When a zinc-for-nickel substitution in TaNiAl2 [#119] (substitution level 1/9) is calculated with PBE, the density of states within about 0.4 eV of the Fermi energy is 0.745 states/eV per atom. As measured, Mn3AlC (Pm-3m) has an ordered moment of 1.25 μB (perovskite type, for Mn). When Mn3AlC [#221] is calculated with LDA, the density of states within about 0.4 eV of the Fermi energy is 1.049 states/eV per atom, the spin polarization P close to the Fermi level is -30.50 % and the max. atomic spin moment ms is 1.563 μ_B. When PdPt3Ge2Si2 [#6] is calculated with PBEsol, the density of states within about 0.4 eV of the Fermi energy is 0.263 states/eV per atom and the ΔH_mix relative to Pt2GeSi (Pm) and Pd2GeSi (Pm) is -2.888 meV atom⁻¹. When a neutral Ti vacancy (site 2 of 2) in Ti2Mo2C3 [R3m] (28-atom cell) is calculated with LDA, the density of states within about 0.4 eV of the Fermi energy is 0.484 states/eV per atom. When a neutral chromium-site vacancy in CrMoCN [#25] (supercell size: 32 atoms) is calculated with PBE, the density of states within about 0.4 eV of the Fermi energy is 0.360 states/eV per atom. We ran RPBE on a hafnium-for-niobium substitution (site 5 of 6) in Nb2AsP [#8] (Hf doping level: 8.33%) and found that its density of states within about 0.4 eV of the Fermi energy is 0.317 states/eV per atom. We ran LDA on W3MoGeSi7 [#6] and found that its density of states within about 0.4 eV of the Fermi energy is 0.145 states/eV per atom. When a neutral zirconium-on-hafnium antisite (site 2 of 2) in Hf3ZrN4 [#123] (supercell size: 32 atoms) is calculated with PBEsol, the density of states within about 0.4 eV of the Fermi energy is 0.311 states/eV per atom. We ran r2SCAN+rVV10 on N substituting for C in TaNbC2 [R-3m] (1 in 14) and found that its density of states within about 0.4 eV of the Fermi energy is 0.314 states/eV per atom. We ran r2SCAN on a niobium-for-zirconium substitution in C15 ZrV2 [#227] (substitution level 1/8) and found that its density of states within about 0.4 eV of the Fermi energy is 1.849 states/eV per atom. When CaZn2Cu3 [#65] is calculated with LDA, the density of states within about 0.4 eV of the Fermi energy is 0.433 states/eV per atom. When PbSiGeC [#24] is calculated with PBEsol, the density of states within about 0.4 eV of the Fermi energy is 0.140 states/eV per atom and the ΔH_mix relative to PbSiGe2 (P-4m2) and PbSiC2 (P-4m2) is 104.1 meV atom⁻¹. We ran SCAN on an arsenic-for-tellurium substitution (next to 2 Mo and 1 Re) in MoReS2Te2 [#44] (As doping level: 25%) and found that its density of states within about 0.4 eV of the Fermi energy is 0.282 states/eV per atom. We ran LDA on a bismuth-for-tellurium substitution in WHfS2Te2 [#187] (substitution level 1/8) and found that its density of states within about 0.4 eV of the Fermi energy is 0.474 states/eV per atom. We ran PBEsol on a sulfur-for-nitrogen substitution (next to 2 Hf, 1 Ti and 3 Zr) in HfZr2TiN4 [#10] (substitution level 1/16) and found that its density of states within about 0.4 eV of the Fermi energy is 0.358 states/eV per atom. We ran RPBE on a neutral sodium-site vacancy (site 2 of 2) in Na5C3N6 [#229] (supercell size: 28 atoms) (remark: doubtful: the average over energy may be far from the value at the Fermi level itself, and can even change the other way) and found that its density of states within about 0.4 eV of the Fermi energy is 0.513 states/eV per atom. We ran r2SCAN+SOC on a zirconium-for-hafnium substitution in Hf2Au [#139] ((001)-oriented, in-plane biaxial strain of -0.75%, 1 of 18 sites doped) and found that its density of states within about 0.4 eV of the Fermi energy is 0.416 states/eV per atom. We ran PBE on δ-WN [P-6m2] and found that its density of states within about 0.4 eV of the Fermi energy is 0.532 states/eV per atom. When L21 LuAu2In is calculated with PBEsol, the density of states within about 0.4 eV of the Fermi energy is 0.368 states/eV per atom, the ħω_p (directional average) is 6.716 eV and the mean ρ0 × λ over crystal directions is 10.71 10⁻¹⁶ Ω m². When an indium-for-silicon substitution in a sheet of SiTe2 (silicon ditelluride) (In doping level: 25%) is calculated with SCAN, the density of states within about 0.4 eV of the Fermi energy is 0.395 states/eV per atom. When TaMo2N3 [R32] is calculated with RPBE, the density of states within about 0.4 eV of the Fermi energy is 0.522 states/eV per atom and the ΔH_mix relative to MoN (P-6m2) and TaN (P-6m2) is -2.487 meV atom⁻¹. When a neutral lithium-site vacancy (next to 4 Li, 3 Mg and 3 Si) in Li4CaMgSi2 [#160] (supercell size: 32 atoms) is calculated with PBE, the density of states within about 0.4 eV of the Fermi energy is 0.207 states/eV per atom. We ran LDA on a two-dimensional (2D) nanosheet of HfTeS2 and found that its density of states within about 0.4 eV of the Fermi energy is 0.115 states/eV per atom. When N substituting for C in Zr2CS MAX phase [P63/mmc] (25% N) is calculated with r2SCAN, the density of states within about 0.4 eV of the Fermi energy is 0.287 states/eV per atom. We ran revPBE on a niobium-for-tungsten substitution (site 1 of 2) in TaW2MoS8 [#25] (Nb doping level: 25%) and found that its density of states within about 0.4 eV of the Fermi energy is 0.320 states/eV per atom. We ran PBEsol on a nickel-for-copper substitution in CuBi2 [#140] (substitution level 1/8) and found that its density of states within about 0.4 eV of the Fermi energy is 0.483 states/eV per atom. We ran LDA on a molybdenum-for-iron substitution (site 3 of 3) in Fe7Ru [#187] (substitution level 1/21) (remark: doubtful) and found that its density of states within about 0.4 eV of the Fermi energy is 1.250 states/eV per atom. When HfZr2AlC4 [#47] is calculated with r2SCAN, the density of states within about 0.4 eV of the Fermi energy is 0.363 states/eV per atom. When Au substituting for Co in CoSi2 [R-3m] (under -1% of biaxial strain in the (111) plane, 1 in 8) is calculated with LDA, the density of states within about 0.4 eV of the Fermi energy is 0.283 states/eV per atom. We ran r2SCAN on Pt4Ni2CuAgAl8 [#44] and found that its density of states within about 0.4 eV of the Fermi energy is 0.271 states/eV per atom and its ΔH_mix relative to Pt2NiCuAl4 (Amm2) and Pt2NiAgAl4 (Amm2) is 7.220 meV atom⁻¹. We ran LDA on a neutral oxygen-site vacancy (next to 2 Nb) in Sr2TiNbO6 [#123] (supercell size: 30 atoms) and found that its density of states within about 0.4 eV of the Fermi energy is 0.268 states/eV per atom. We ran LDA on NbC (niobium carbide) [#139] (with +0.75% equibiaxial strain applied parallel to (001)) and found that its density of states within about 0.4 eV of the Fermi energy is 0.379 states/eV per atom.